{"compound": "Cr₄Cu₃S₈", "space_group": "No. 160", "method": "DFT (r2SCAN)", "mean atoms-in-molecules (AIM) charge on Cu [e]": 0.59, "mean atoms-in-molecules (AIM) charge on Cr [e]": 1.38, "mean atoms-in-molecules (AIM) charge on S [e]": -0.91}
{"compound": "Cu₄Pt₁₅Mn", "space_group": "No. 123", "method": "DFT (r2SCAN)", "mean atoms-in-molecules (AIM) charge on Mn [e]": 1.14, "mean atoms-in-molecules (AIM) charge on Pt [e]": -0.21, "mean atoms-in-molecules (AIM) charge on Cu [e]": 0.51}
{"compound": "Hf₄PN₃", "space_group": "No. 194", "method": "DFT (r2SCAN)", "mean atoms-in-molecules (AIM) charge on Hf [e]": 1.92, "mean atoms-in-molecules (AIM) charge on P [e]": -1.66, "mean atoms-in-molecules (AIM) charge on N [e]": -2.00}
{"compound": "RhRaLiF₆", "space_group": "No. 149", "method": "DFT (r2SCAN)", "mean atoms-in-molecules (AIM) charge on Li [e]": 0.92, "mean atoms-in-molecules (AIM) charge on Ra [e]": 1.80, "mean atoms-in-molecules (AIM) charge on Rh [e]": 1.66, "mean atoms-in-molecules (AIM) charge on F [e]": -0.73}
{"compound": "Y₂PoSe₂", "space_group": "No. 71", "method": "r2SCAN+rVV10", "mean atoms-in-molecules (AIM) charge on Y [e]": 1.92, "mean atoms-in-molecules (AIM) charge on Po [e]": -1.20, "mean atoms-in-molecules (AIM) charge on Se [e]": -1.32}
{"compound": "La4CoIr", "space_group": "Cmmm", "method": "DFT (r2SCAN)", "mean atoms-in-molecules (AIM) charge on La [e]": 1.00, "mean atoms-in-molecules (AIM) charge on Co [e]": -1.81, "mean atoms-in-molecules (AIM) charge on Ir [e]": -2.20}
{"compound": "Sn₄In₃AgSr₂", "space_group": "No. 115", "method": "DFT (r2SCAN)", "mean atoms-in-molecules (AIM) charge on Sr [e]": 1.45, "mean atoms-in-molecules (AIM) charge on Ag [e]": -0.47, "mean atoms-in-molecules (AIM) charge on In [e]": -0.14, "mean atoms-in-molecules (AIM) charge on Sn [e]": -0.50}
{"compound": "CoAc₂Si₃", "space_group": "No. 69", "method": "DFT (r2SCAN)", "mean atoms-in-molecules (AIM) charge on Ac [e]": 1.61, "mean atoms-in-molecules (AIM) charge on Co [e]": -0.64, "mean atoms-in-molecules (AIM) charge on Si [e]": -0.86}
{"compound": "InMg₂Sr₆", "space_group": "No. 69", "method": "DFT (r2SCAN)", "mean atoms-in-molecules (AIM) charge on Sr [e]": 0.96, "mean atoms-in-molecules (AIM) charge on Mg [e]": -1.74, "mean atoms-in-molecules (AIM) charge on In [e]": -2.30}
{"compound": "InBiSrBaO₆", "space_group": "No. 134", "method": "DFT (r2SCAN)", "mean atoms-in-molecules (AIM) charge on Ba [e]": 1.59, "mean atoms-in-molecules (AIM) charge on Sr [e]": 1.65, "mean atoms-in-molecules (AIM) charge on Bi [e]": 2.59, "mean atoms-in-molecules (AIM) charge on In [e]": 1.99, "mean atoms-in-molecules (AIM) charge on O [e]": -1.30}
{"compound": "Zn₈Pd₃Sr₃", "space_group": "No. 71", "method": "DFT (r2SCAN)", "mean atoms-in-molecules (AIM) charge on Sr [e]": 1.35, "mean atoms-in-molecules (AIM) charge on Pd [e]": -0.82, "mean atoms-in-molecules (AIM) charge on Zn [e]": -0.20}
{"compound": "C₁₃H₁₄O₅", "space_group": "No. 4", "method": "r2SCAN+rVV10", "mean atoms-in-molecules (AIM) charge on C [e]": 0.38, "mean atoms-in-molecules (AIM) charge on H [e]": 0.06, "mean atoms-in-molecules (AIM) charge on O [e]": -1.16}